DFT results

formula & space group & case & method & remark & result \\
\hline
O-deficient, Er-doped monoclinic Hf$_{0.5}$Zr$_{0.5}$O$_2$ (P21/c), 6.25% of cation sites holding Er and 1.56% of O sites empty for charge neutrality & - & epitaxial constraint: polar phase (001), biaxial strain 0%, orientation of lowest energy for this phase, 1 SQS, Hf$_{15}$Zr$_{15}$Er$_2$O$_{63}$ & LDA & not checked against measurements & ⟨ε^S⟩, static relative permittivity 17.9; static permittivity normal to the film at fixed strain, with its long axis along the film's normal and its twofold axis in the film's plane 15.3; average high-frequency dielectric constant ε$_∞$ 5.07; smallest principal static relative permittivity, strain-clamped 15.0; intermediate principal static dielectric constant at constant strain 19.0; maximum principal static dielectric constant, strain-clamped 19.8 \\
ruthenium monoaluminide (RuAl) & Pm$\bar{3}$m, no. 221 & (110) face, no reconstruction & r2SCAN+rVV10 on rescaled PBEsol geometries & not checked against measurements & vacuum work function 4.83 eV \\
gaseous InH(NMe2) & - & name: (dimethylamido)hydridoindium & ωB97M-V//ωB97X-D3(BJ) & - & indium 5p content of the orbital vacated by vertical electron removal 41 %; indium 5s content of the orbital vacated by vertical electron removal 29 %; hydrogen 1s content of the orbital vacated by vertical electron removal 14 %; nitrogen 2p content of the orbital vacated by vertical electron removal 5 %; vacated-MO fraction outside the free atoms' occupied AO shells (vertical ionization) 7 %; root-mean-square orbital radius r$_{rms}$ of the electron removed by vertical ionization 1.9 Å \\
monoclinic ZrO2 & P21/c & Mg on Zr's site next to interstitial H, in its lowest form at each charge & r2SCAN & not checked against measurements & lowest principal value of the defect elastic dipole, q = -1, Fermi energy at the valence-band maximum (expansion positive) -3.5 eV; P$_2$ (principal elastic dipole components ordered P$_1$ ≤ P$_2$ ≤ P$_3$, positive = expansive), q = -1, E$_F$ = E$_{VBM}$ -0.5 eV; maximum eigenvalue of the elastic dipole tensor P$_{ij}$ for q = -1 and E$_F$ = E$_{VBM}$ (positive = expansive) 4.7 eV \\
free pair of neutral magnesium and krypton atoms & - & lowest-energy state found, separate α and β spatial orbitals & scalar-relativistic LDA & unlike r2SCAN's & number of spin-up minus spin-down electrons with the atoms 0.7 Å apart 0.00 \\
reaction Pt(O$_2$CH)(g) → Pt(g) + O$_2$CH(g) & - & - & CCSD(T)//ωB97X-D3(BJ) & not checked against measurements; a ground state's spin is unsure & D_0 3.18 eV \\
nickel monosilicide (NiSi) & Pnma, no. 62 & free-standing (001) nanofilm (thickness 0.84 nm), 12 atomic layers thick, terminated on each side by Si 0.59 Å above the next Ni plane before relaxation, current in the [100] direction at 300 K & PBEsol on rescaled r2SCAN geometries & not checked against measurements; a slightly lower magnetic state may exist & ballistic conductance per width G/W at -0.2 eV relative to the Fermi level 4.43 G₀/nm; ballistic conductance per width G/W at -0.1 eV relative to the Fermi level 4.72 G₀/nm; ballistic conductance per width G/W at +0.1 eV relative to the Fermi level 6.21 G₀/nm; ballistic conductance per width G/W at +0.2 eV relative to the Fermi level 6.78 G₀/nm \\
B-doped wurtzite AlN (8.33% of cations replaced), dopants in full columns along [0001] & - & Al$_{44}$B$_4$N$_{48}$ periodic cell, no epitaxial constraint, relaxed lattice & r2SCAN+rVV10 & - & κ$_⊥$ (static, perpendicular to c, fixed strain) 8.12; c-axis static dielectric constant, strain-clamped 9.43 \\
splitting of surface-bound SiN into adsorbed nitrogen and silicon atoms on Rh(111) & - & - & harmonic transition-state theory on RPBE//rev-vdW-DF2 & - & 200 °C forward rate constant, log10(k/s⁻¹) 9.4; 300 °C forward rate constant, log10(k/s⁻¹) 10.0; 400 °C forward rate constant, log10(k/s⁻¹) 10.4; log10 of the reverse rate coefficient in s⁻¹ per surface site at 300 °C, for unit coverages of the reacting species 6.3 \\
zinc-blende gallium monoarsenide & - & Sr substituting for Ga (SrGa), 1×10²⁰ cm⁻³ defects in the -1 charge state, Sr displaced from the lattice site on relaxation, without phonon–carrier scattering & PBEsol (partly with r2SCAN force constants) + T-matrix and Boltzmann transport & the same calculation in r2SCAN missed its lab check on dopants that give free carriers; the defect's scattering is probably a little low; from a small supercell, whose images affect the defect strongly; rough, as an atom is too loosely held to be harmonic & κ$_L$ reduction at room temperature 63 %; increase in inverse thermal conductivity at room temperature 47 m K/kW \\
titanium(III) nitride (TiN) & Fm$\bar{3}$m, no. 225 & (201) face, stepped surface with (100) terraces, unreconstructed & RPBE on rescaled PBEsol geometries & not checked against measurements & γ$_{surf}$ 1.71 J/m2 \\
pentatungsten trisilicide (W$_5$Si$_3$) & I4/mcm, no. 140 & off-center N on the W site, W site, Wyckoff 4b & LAK + defect scattering theory & not checked against measurements; spin-orbit coupling would change it & direction-averaged residual resistivity per atomic percent in the dilute limit 59.3 μΩ cm per at.% \\
bare AlN (10$\bar{1}$0) substrate & - & Ru atom (bonded to 5 C, and to 2 N and 2 Al of the surface) of intact adsorbed RuCp2, adsorbed at an areal density of 1.08/nm² & r2SCAN ΔSCF on r2SCAN+rVV10 geometries & not checked against measurements; partly dissociated, with a bond stretched by over 18%; less sure for a transition metal in a compound & core-level Ru 3d5/2 binding-energy shift (relative to Ru bonded to 10 C in gaseous RuCp2) 0.37 eV; initial-state part of the Ru 3d5/2 shift (relative to Ru bonded to 10 C in gaseous RuCp2) 2.01 eV; final-state (screening) part of the Ru 3d5/2 shift (relative to Ru bonded to 10 C in gaseous RuCp2) -1.64 eV \\
amorphous Al$_2$O$_3$ surface with an OH density of 7.2 nm⁻² & - & reaction [C6H6N]* + MoOF4 → F* + [C6H6N]MoOF3 at a full inhibitor layer of aniline (bound by aniline + OH* → C6H6N* + H2O; 4.5 per nm²), less one molecule per cell,, in-plane cell area 1.11 nm², pressure of the gas 10 Pa & transition-state theory on HSE06-D3(BJ)//r2SCAN+rVV10 & not checked against measurements; from a constrained structure, not a true saddle; in the adsorbed product the ligand only bridges to the surface; its electronic state is in doubt; one patch of a glass that a learned potential made; the slab has a lower form; with estimated vibrations & log10 of net reaction events per site per second at 250 °C, disregarding competing reactions -1.1; log10 of net reaction events per site per second at 400 °C, disregarding competing reactions -1.1; log10 of net reaction events per site per second at 550 °C, disregarding competing reactions -1.0 \\
hydroxylated m-HfO$_2$($\bar{1}$11) with terminal and bridging OH coverages of 2.3 and 2.3 nm⁻² & - & Hf atom (bonded to 3 N and 5 C) of intact adsorbed HfCp(NMe2)3, adsorbed at an areal density of 0.76/nm² & PBEsol ΔSCF on r2SCAN+rVV10 geometries & its lab check passed, but had no case like this; its calibration, in a metal, may not carry over; less sure for a transition metal in a compound & Hf 4f7/2 core ionization energy (relative to the vacuum level of the surface with no adsorbate, calibrated using one experimental peak) 20.90 eV \\
the reaction Al(acac)(CH3)* → Al(CH3)* + acac* on Al/Sc-terminated Al3Sc(111) & - & acac: acetylacetonate & rev-vdW-DF2 & this method puts whole depositions too far uphill & energy change of the surface reaction, each species adsorbed on its own 0.13 eV \\
polar Pca2₁ phase of HfO$_2$ with 12.5 cat.% La and 12.5 cat.% Nb & - & stress-free, Hf$_{24}$La$_4$Nb$_4$O$_{64}$ SQS supercell, one configuration & r2SCAN+rVV10 & not checked against measurements & unit-cell dimension a 5.289 Å; cell length b 5.092 Å; cell length c 5.116 Å \\
Al(N(CH3)2)2(EtCp) adsorbed on Al/Ir-terminated IrAl(110) & - & - & rev-vdW-DF2 & - & r(Al–C) within the adsorbate 2.18 Å; longest Al–N bond in the adsorbed species 1.95 Å; longest C–N bond in the adsorbed species 1.48 Å \\
Ru & P63/mmc & under a constant hydrostatic pressure of 8 GPa, in shear on (0001) along [1-100], other stresses relaxed, stress and strain counted from the hydrostatic state & RPBE & - & Cauchy shear stress τ under 17.5% shear deformation 9.57 GPa \\
gas-phase reaction BMe2Cl → BMeCl + Me & - & - & a collision-limit estimate on ωB97M-V//PBE0-D3(BJ) & not checked against measurements & log10 of the upper limit to the high-pressure-limit rate constant (s⁻¹) at 200 °C -30.3; log10 of the upper limit to the high-pressure-limit rate constant (s⁻¹) at 300 °C -21.7; log10 of the upper limit to the high-pressure-limit rate constant (s⁻¹) at 400 °C -15.6 \\
gaseous WSF4 & - & name: tetrafluorosulfidotungsten & ωB97M-V//ωB97X-D3(BJ) & - & proportion of W 5d character in the extra electron's orbital in the optimised anion structure 72 %; proportion of F 2p character in the extra electron's orbital in the optimised anion structure 22 %; added-electron orbital character not attributable to occupied free-atom shells (geometry-optimized anion) 6 %; r$_{rms}$ of the extra electron's orbital in the relaxed anion 1.3 Å \\
the gas-phase reaction HN(CH3)2 → CH3NCH2 + H2 & - & - & PBE0-D3(BJ) & the same calculation in ωB97M-V missed its lab check on main-group barriers & ΔH‡_298 (single step) 411.4 kJ/mol; entropy of activation at 298 K and 1 bar for a single step 4 J/(mol K) \\
amorphous oxide with a metal composition of In:Ga:Zn = 1:3:6 & - & Zn atom (neighbours O at 1.93, 1.95 and 2.09 Å; nearest metal Ga at 2.68 Å; 4.52 Å from the defect) at an O vacancy holding one H (charge 0; as H on metal; the missing O was bonded to 1 Ga and 3 Zn; nearest metals Ga at 1.8 Å, Zn at 2.0 Å, Zn at 2.0 Å, Zn at 2.6 Å and In at 3.3 Å) & LAK on r2SCAN geometries & not checked against measurements; a learned potential made the glass; the isotropic part lacks core polarization; this form is never the stable one in HSE06 & ⁶⁷Zn isotropic hyperfine parameter A$_{iso}$ 35.8 MHz; principal ⁶⁷Zn hyperfine coupling constant of smallest magnitude 22.7 MHz; zinc-67 principal hyperfine parameter A of intermediate magnitude 33.1 MHz; largest-magnitude principal value of the ⁶⁷Zn hyperfine tensor 51.4 MHz \\
bare Mo(110) slab & - & surface Mo atom (bonded to 10 Mo, and to C of the adsorbate; level with the adsorbate-free surface's top heavy atom; one of 2 alike) beside the adsorbed product of the step Et* → CH2=CH2* + H* (earlier: Et is adsorbed alone), adsorbed at an areal density of 0.89/nm² & RPBE ΔSCF on r2SCAN+rVV10 geometries & the product may have lower forms & Mo 3d5/2 core-level binding energy relative to E$_F$ (calibrated against one experimental peak) 227.77 eV; Mo 3d5/2 BE shift from the substrate signal -0.13 eV \\